{"compound": "CsMgSb", "space_group": "P4/nmm", "method": "r2SCAN+rVV10", "electron effective mass m* [mₑ]": 0.33}
{"compound": "trigonal potassium fluorogermanate", "method": "DFT (r2SCAN)", "average Bader volume of K [Å^3]": 18.2, "average Bader volume of Ge [Å^3]": 5.4, "average Bader volume of F [Å^3]": 14.0}
{"compound": "cubic CaY₂S₄", "space_group": "Fd-3m", "method": "r2SCAN+rVV10", "ΔH_f [eV/atom]": -2.38}
{"compound": "orthorhombic Cs₂RbGaBi₂", "space_group": "Ibam", "method": "r2SCAN+rVV10", "electron DOS effective mass [mₑ]": 0.11, "effective conduction band density of states (300 K) [cm⁻³]": 9.1e+17, "energy offset of the second conduction band from the first [eV]": 0.72, "effective mass of holes [mₑ]": 1.0, "m*_DOS,h [mₑ]": 2.1, "valence band effective density of states N_v at 300 K [cm⁻³]": 7.9e+19}
{"compound": "hexagonal Zr₃Ni₂Zn₃", "space_group": "P-62m", "method": "DFT (r2SCAN)", "electric field gradient V_zz at Zr [×10²¹ V/m²]": 7.41, "electric field gradient asymmetry η at the zirconium nucleus": 0.36, "absolute value of eQV_zz/h at the zirconium nucleus [MHz]": 31.5, "position of the highest-frequency peak in the zirconium NQR spectrum [MHz]": 9.23, "electric field gradient V_zz at Ni [×10²¹ V/m²]": 5.47, "electric field gradient asymmetry η at the nickel nucleus": 0.00}
{"compound": "triclinic C₆H₄AgN₅", "space_group": "P-1", "method": "r2SCAN+rVV10", "elastic stiffness C44 [GPa]": 17.4, "elastic stiffness C55 [GPa]": 9.1, "elastic stiffness C66 [GPa]": 8.5, "elastic stiffness C14 [GPa]": -2.8, "elastic stiffness C15 [GPa]": 1.0, "elastic stiffness C16 [GPa]": -4.2}
{"compound": "C10H4Cl2N4S4", "space_group": "P21/c", "method": "r2SCAN+rVV10", "C 2p electron count per atom (filled states)": 2.5, "occupied C 2p band centre relative to the VBM [eV]": -5.76, "H 1s electron count per atom (filled states)": 0.7, "occupied H 1s band centre relative to the VBM [eV]": -6.43, "N 2p electron count per atom (filled states)": 3.3, "occupied N 2p band centre relative to the VBM [eV]": -4.59}
{"compound": "Rb3Y3TiS8", "space_group": "R-3m", "method": "r2SCAN+rVV10 shifted to the HSE06 gap", "refractive index n (λ → ∞)": 2.26, "ε_∞": 5.12, "refractive index at a wavelength of 589 nm": 2.50, "static electronic birefringence": 0.173, "optical birefringence at 589 nm": 0.301, "optical absorption edge at 1 μm⁻¹ (direct transitions only) [eV]": 2.37}
{"compound": "cubic AgPd₂Te₄", "space_group": "Fd-3m", "method": "r2SCAN+rVV10", "dip position in the reflection spectrum [nm]": 610, "reflectivity at the bottom of the spectral dip [%]": 49}
{"compound": "tetragonal CaPd₄In₃", "space_group": "P4/mmm", "method": "DFT (r2SCAN)", "electric field gradient V_zz at Ca [×10²¹ V/m²]": -0.11, "electric field gradient asymmetry η at the calcium nucleus": 0.00, "absolute value of eQV_zz/h at the calcium nucleus [MHz]": 0.109, "position of the highest-frequency peak in the calcium NQR spectrum [MHz]": 0.023, "electric field gradient V_zz at Pd [×10²¹ V/m²]": 1.98, "electric field gradient asymmetry η at the palladium nucleus": 0.63}
{"compound": "monoclinic Sc₂Fe₂Ge₂C", "space_group": "C2/m", "method": "DFT (r2SCAN)", "intraband plasma frequency [eV]": 2.52, "RMS Fermi velocity [×10⁵ m/s]": 3.20, "ρ_0λ product [×10⁻¹⁶ Ω m²]": 26.2, "lowest plasma frequency ω_p [eV]": 1.86, "maximum plasma frequency [eV]": 3.05, "ρλ product along the best axis [×10⁻¹⁶ Ω m²]": 18.3}
{"compound": "orthorhombic MgPtGe₂", "space_group": "Cmcm", "method": "DFT (r2SCAN)", "DOS(E_F) [per eV per atom]": 0.26}
{"compound": "CeU2O6", "space_group": "Immm", "method": "r2SCAN+U", "interband ε_2 at 0.5 eV": 7.7, "interband ε_2 at 0.75 eV": 1.3, "interband ε_2 at 1 eV": 0.93, "interband ε_2 at 1.25 eV": 2.0, "interband ε_2 at 1.5 eV": 1.5, "interband ε_2 at 2 eV": 0.88}
{"compound": "triclinic C₁₀H₁₄CdN₈O₂", "space_group": "P-1", "method": "r2SCAN+rVV10", "electric field gradient V_zz at Cd [×10²¹ V/m²]": 2.52, "electric field gradient asymmetry η at the cadmium nucleus": 0.98, "electric field gradient V_zz at O [×10²¹ V/m²]": -11.6, "electric field gradient asymmetry η at the oxygen nucleus": 0.71, "absolute value of eQV_zz/h at the oxygen nucleus [MHz]": 7.21, "position of the highest-frequency peak in the oxygen NQR spectrum [MHz]": 2.00}
{"compound": "tetragonal CeGdAs", "space_group": "I4/mmm", "method": "DFT (r2SCAN)", "electric field gradient V_zz at Gd [×10²¹ V/m²]": -3.29, "electric field gradient asymmetry η at the gadolinium nucleus": 0.06, "absolute value of eQV_zz/h at the gadolinium nucleus [MHz]": 101, "position of the highest-frequency peak in the gadolinium NQR spectrum [MHz]": 50.5, "electric field gradient V_zz at As [×10²¹ V/m²]": 1.33, "electric field gradient asymmetry η at the arsenic nucleus": 0.02}
{"compound": "WRh2Pd", "space_group": "Pmmn", "method": "DFT (r2SCAN)", "bulk modulus K [GPa]": 288}
{"compound": "monoclinic Zr₂TiSnO₈", "space_group": "P2", "method": "DFT (r2SCAN)", "nearest-neighbour bond length d(Ti–O) [Å]": 1.87, "nearest-neighbour bond length d(Zr–O) [Å]": 2.01, "nearest-neighbour bond length d(Sn–O) [Å]": 2.03}
{"compound": "orthorhombic LaRh₃Sb", "space_group": "Cmcm", "method": "DFT (r2SCAN)", "reflectivity (450 nm) [%]": 53, "reflectivity (550 nm) [%]": 52, "reflectivity (633 nm) [%]": 53, "reflectivity (650 nm) [%]": 53}
{"compound": "triclinic MnNi₂Ir₆", "space_group": "P-1", "method": "DFT (r2SCAN)", "largest local spin moment inside an integration sphere [μB]": 3.42}
{"compound": "cubic Sc₂Ir₂O₇", "space_group": "Fd-3m", "method": "DFT (r2SCAN)", "average Bader volume of Sc [Å^3]": 8.7, "average Bader volume of Ir [Å^3]": 12.4, "average Bader volume of O [Å^3]": 11.1}
{"compound": "L12 TmIn₃", "method": "DFT (r2SCAN)", "Tm-5d N(E_F) per eV per Tm atom": 0.56, "In-5s N(E_F) per eV per In atom": 0.14, "In-5p N(E_F) per eV per In atom": 0.28}
{"compound": "triclinic MgMnSiO₅", "space_group": "P-1", "method": "r2SCAN+U", "energy above the ground-state hull [meV/atom]": 62, "volumetric mass density [g/cm3]": 3.94}
{"compound": "Rb2PbNpS4", "space_group": "P2/m", "method": "r2SCAN+rVV10 shifted to the HSE06 gap", "theoretical absorption onset energy minus bandgap [eV]": 0.14, "optical absorption edge at 10 μm⁻¹ (direct transitions only) [eV]": 3.63, "direct optical absorption coefficient α at λ = 589 nm [per μm]": 2.7, "ideal solar cell efficiency for a 0.5 μm thick absorber with direct absorption only [%]": 21.2}
{"compound": "cubic WCr", "space_group": "Pm-3m", "method": "DFT (r2SCAN)", "nearest-neighbour bond length d(W–Cr) [Å]": 2.61}
{"compound": "cubic Ta₂VMo", "space_group": "Fm-3m", "method": "DFT (r2SCAN)", "theoretical bandgap [eV]": 0.00}
{"compound": "tetragonal Hf₂ZrAgN", "space_group": "P4/mmm", "method": "DFT (r2SCAN)", "resistivity–mean free path product along the worst axis [×10⁻¹⁶ Ω m²]": 15.8}
{"compound": "K3Cd2Cl2F5", "space_group": "I4/mmm", "method": "DFT (r2SCAN)", "electron effective mass m* [mₑ]": 0.51}
{"compound": "hexagonal Y₆RhTe₂", "space_group": "P-62m", "method": "r2SCAN+rVV10", "interstitial electron count per f.u.": 0.27}
{"compound": "monoclinic GaAl₂N₃", "space_group": "Cm", "method": "DFT (r2SCAN)", "E(VB) − E(VB−1) [eV]": 0.01}
{"compound": "La5Ir19P12", "space_group": "P-62m", "method": "DFT (r2SCAN)", "shear modulus [GPa]": 78.1, "Young modulus [GPa]": 209, "Poisson's ratio ν": 0.34, "volumetric mass density [g/cm3]": 13.8, "bulk modulus −V(∂P/∂V) [GPa]": 216, "universal anisotropy index A^U": 0.04}
{"compound": "tetragonal Ba₂Au₄GaGe₃", "space_group": "P-4m2", "method": "DFT (r2SCAN)", "ΔH_f [eV/atom]": -0.56}
{"compound": "cubic ScFe₄Ga", "space_group": "F-43m", "method": "DFT (r2SCAN)", "shear modulus [GPa]": 59.8, "Young modulus [GPa]": 149, "Poisson's ratio ν": 0.24, "volumetric mass density [g/cm3]": 6.78, "bulk modulus −V(∂P/∂V) [GPa]": 95.8, "universal anisotropy index A^U": 0.63}